Calculated properties

DFT-HSE06 gives gallium antimonate (P1) a computed direct gap E<sub>g</sub>,dir of 2.136 eV. SevenNet-0 (machine-learned potential) predicts that V<sub>3</sub>Ru<sub>2</sub> (P4/mmm) ((110) in-plane biaxial strain of +2%) has a strain energy per atom of 9.121 meV/atom and a ⟨σ<sub>∥</sub>⟩ (tension positive) of 5.059 GPa. SevenNet-0 (machine-learned potential) gives BaIrGa<sub>6</sub> (P4/mmm) a wavenumber of the lowest-lying optical phonon at the Brillouin zone centre (negative if imaginary) of 49.07 1/cm. DFT-r2SCAN predicts that KBiZr<sub>2</sub>O<sub>6</sub> (R3) has a ΔH<sub>f</sub> of -2.88 eV/atom. HSE12s gives VCo<sub>2</sub>Pb (Fm-3m) a magnetization M of 1.66 μ_B/atom. r2SCAN+D3(BJ) gives Sc2GeTe (I-42d) a hole eff. mass (directional harmonic avg.) of 0.911 m_0. DFT-PBEsol predicts that V<sub>3</sub>Ta<sub>4</sub> (R-3) (lattice parameters set to V<sub>3</sub>Mo<sub>4</sub> values) has a computed band gap of 0.00 eV. PET-OMat-S (machine-learned potential) predicts that TiRuRhIn (F-43m) has a wavenumber of the lowest-lying optical phonon at the Brillouin zone centre (negative if imaginary) of 190.5 1/cm. CHGNet 0.3.0 (machine-learned potential) predicts that RuGaCl<sub>6</sub> (R-3) ((0001) in-plane biaxial strain of -1.5%) has an average volume per atom of 21.6 Å³/atom. PET-OMat-S (machine-learned potential) gives CsLiTeSe (P3m1) (remark: without LO-TO splitting) a highest phonon wavenumber at q = 0 (without LO–TO splitting) of 236 1/cm. r2SCAN+D3(BJ) gives AlIn3Br12 (C2) (+0.8% biaxial strain in the (100) plane) a strain energy per atom of 0.585 meV/atom and a ⟨σ<sub>∥</sub>⟩ (tension positive) of 0.438 GPa. PET-OMat-S (machine-learned potential) predicts that Zr8Cu2GaPd (P422) has a ΔH<sub>f</sub> of -0.29 eV/atom. optB88-vdW gives silver aluminum disulfide (Pna2<sub>1</sub>) (-1.5% [001] uniaxial strain) a CBM effective mass of 0.23 m_0. DFT-PBEsol predicts that Fe<sub>4</sub>Pt<sub>3</sub>Ni (C2/m) has an average DOS within approximately ±0.2 eV of the Fermi level of 0.660 states/eV per atom, a near-E<sub>F</sub> spin polarization of -31.03 % and a highest spin moment of any atom of 2.836 μ_B. DFT (LDA) gives Mo<sub>3</sub>Fe (Pm-3n) a magnetization M of 0.00 μ_B/atom. DFT-PBEsol gives Cu2InAlSe4 (Aem2) a ΔH<sub>f</sub> of -0.47 eV/atom. DFT-PBEsol gives NiPd2CuSn4 (C2/m) a ΔH<sub>f</sub> of -0.37 eV/atom. DFT-r2SCAN predicts that Pt<sub>2</sub>Sn<sub>3</sub> (R-3c) (remark: doubtful) has an average DOS within approximately ±0.2 eV of the Fermi level of 0.322 states/eV per atom. r2SCAN+D3(BJ) gives C<sub>14</sub>Cl<sub>8</sub>S<sub>2</sub> (P2<sub>1</sub>/c) a hole eff. mass (directional harmonic avg.) of 2.080 m_0. DFT-r2SCAN gives cobalt (R-3m) a magnetization M of 1.76 μ_B/atom. When Co (close-packed) is measured, the saturation moment per atom is 1.7 μB. DFT-PBEsol gives manganese dioxide (Pnnm) ((001) in-plane biaxial strain of +1%) an a-axis lattice constant of 4.381 angstrom, a lattice constant b of 4.455 angstrom, a unit-cell edge length c of 2.812 angstrom, a calculated density of 5.261 g/cm3, a mean nearest-neighbor separation of 1.869 angstrom and a distance from manganese to the closest atom in its first coordination shell of 1.869 angstrom. In the lab, unstrained MnO2 (phase not stated) shows a density of 5.29 g/cm³ (298 K). DFT-HSE06 predicts that RuCu<sub>3</sub>Al<sub>6</sub> (P3m1) (shear strain of +2.4% between the [1-100] and [0001] directions) has a computed band gap of 0.00 eV. MACE-MPA-0 (machine-learned potential) gives Hf<sub>2</sub>NiSi<sub>3</sub> (Fmmm) an average volume per atom of 15.6 Å³/atom. DFT-r2SCAN predicts that Ni<sub>3</sub>Co<sub>2</sub> (Cmmm) (lattice parameters set to Rh<sub>3</sub>Co<sub>2</sub> values) has an average DOS within approximately ±0.2 eV of the Fermi level of 0.767 states/eV per atom, a near-E<sub>F</sub> spin polarization of -61.00 % and a highest spin moment of any atom of 2.118 μ_B. MS1 predicts that CoPt<sub>3</sub>Al<sub>12</sub> (P4/mmm) ((001) in-plane biaxial strain of -0.75%) has an average volume per atom of 14.4 Å³/atom. MS-B86bl gives Sc<sub>3</sub>Se<sub>2</sub>S (Immm) an average DOS within approximately ±0.2 eV of the Fermi level of 0.506 states/eV per atom. PET-OMat-S (machine-learned potential) predicts that Cr<sub>3</sub>Se<sub>4</sub> (P-1) ((001) in-plane biaxial strain of +3%) (remark: doubtful) has a strain energy per atom of 11.45 meV/atom and a ⟨σ<sub>∥</sub>⟩ (tension positive) of 2.982 GPa. DFT-r2SCAN predicts that Sr<sub>2</sub>TeSeV<sub>4</sub>O<sub>16</sub> (C2/m) (under an applied pressure of 6 GPa) has a computed direct gap E<sub>g</sub>,dir of 1.372 eV. DFT-HSE06 predicts that Cu<sub>2</sub>MnHfS<sub>4</sub> (I-42m) ((010) in-plane biaxial strain of -1%) has a magnetization M of 0.00 μ_B/atom. DFT-PBEsol predicts that SrFe<sub>2</sub>O<sub>4</sub> (Imma) has a wavenumber of the lowest-lying optical phonon at the Brillouin zone centre (negative if imaginary) of -189.3 1/cm. BEEF-vdW gives Nb<sub>6</sub>WSi (Pm-3) (lattice parameters set to V<sub>6</sub>WSi values) an average DOS within approximately ±0.2 eV of the Fermi level of 0.551 states/eV per atom. DFT-r2SCAN predicts that AlB5N5As (P-6m2) (on the lattice of AlB5N5P) has an average DOS within approximately ±0.4 eV of the Fermi level of 0.054 states/eV per atom.